r2SCAN on HSE06 geometries predicts that the Be_Ga-Sn_Ga associate in monoclinic gallium oxide (charge +1, spin 1/2, on the Ga site with 4 O at a mean 1.84 Å and the Ga site with 6 O at a mean 2.00 Å, about Cs symmetry, nucleus: O with 1 Be at 1.95 Å and 2 Ga at 2.10 Å, with the most spin) has a quadrupole coupling eQVzz/h of ¹⁷O of -12.8 MHz and a net spin on the atom (in its Voronoi cell) of 0.842 electrons.
PBEsol on HSE06 geometries gives Sn on Hf's site next to W on Hf's site in monoclinic HfO2 (P21/c) (charge -2, spin 1, about C1 symmetry, nucleus: O with 1 W at 1.99 Å, 1 Hf at 2.04 Å and 1 Sn at 2.28 Å, 1.99 Å from the atom with the most spin) (remark: the sign means little, as η is near 1) a quadrupole coupling eQVzz/h of ¹⁷O of -1.99 MHz.
r2SCAN on HSE06 geometries predicts that Mn_Hf in HfSiO₄ (hafnium silicate) (I4₁/amd) (charge 0, spin 3/2, about C2v symmetry, nucleus: O with 1 Si at 1.64 Å, 1 Mn at 1.91 Å and 1 Hf at 2.19 Å, 1.91 Å from the atom with the most spin, mean of 2 alike) has a quadrupole coupling eQVzz/h of ¹⁷O of 5.30 MHz and a net spin on the atom (in its Voronoi cell) of -0.032 electrons.
r2SCAN on HSE06 geometries gives Os_Al in alpha-alumina (R3̄c) (charge -2, spin 1/2, about C1 symmetry, nucleus: O with 4 Al at 1.84 to 2.05 Å, 4.78 Å from the atom with the most spin) (remark: this charge is never the stable one) a quadrupole coupling eQVzz/h of ¹⁷O of 3.71 MHz and a net spin on the atom (in its Voronoi cell) of 0.009 electrons.
r2SCAN on HSE06 geometries predicts that Pt on Zr's site in monoclinic ZrO2 (P21/c) (charge -3, spin 1/2, about C1 symmetry, nucleus: O with 4 Zr at 2.10 to 2.30 Å, 4.63 Å from the atom with the most spin) (remark: this charge is never the stable one) has a quadrupole coupling eQVzz/h of ¹⁷O of -0.74 MHz and a net spin on the atom (in its Voronoi cell) of 0.009 electrons.
r2SCAN on HSE06 geometries predicts that Re_Si in α-quartz silica (charge +2, spin 1/2, about C2 symmetry, nucleus: O with 2 Si at 1.58 to 1.63 Å, 4.08 Å from the atom with the most spin, mean of 2 alike) has a quadrupole coupling eQVzz/h of ¹⁷O of -5.32 MHz and a net spin on the atom (in its Voronoi cell) of 0.003 electrons.
r2SCAN on HSE06 geometries gives Al on Si's site next to a vacancy of O in ZrSiO4 (I41/amd) (charge +2, spin 1/2, about C1 symmetry, nucleus: O with 1 Si at 1.62 Å and 2 Zr at 2.14 to 2.28 Å, 2.61 Å from the atom with the most spin) a quadrupole coupling eQVzz/h of ¹⁷O of 2.47 MHz and a net spin on the atom (in its Voronoi cell) of 0.036 electrons.
r2SCAN on HSE06 geometries predicts that F on O's site next to N on O's site in MgO (Fm-3m) (charge +1, spin 1/2, about C2 symmetry, nucleus: O with 6 Mg at 2.08 to 2.15 Å, 2.92 Å from the atom with the most spin, mean of 2 alike) has a quadrupole coupling eQVzz/h of ¹⁷O of -0.43 MHz and a net spin on the atom (in its Voronoi cell) of 0.034 electrons.